Computed values

crystal & space group & case & functional & result \\
\hline
Pd7Pb & Fm-3m & on the lattice of Ag7Pb & PET-OMat-S (machine-learned potential) & polycrystalline longitudinal sound velocity 2.644 km/s; polycrystalline shear wave velocity 1.180 km/s; ΘD (elastic) 148.0 K \\
tetragonal Ta4CrC4 & I4/m, #87 & on the lattice of Ta4NbC4 & PBEsol & net magnetic moment μ 0.04 μB/atom \\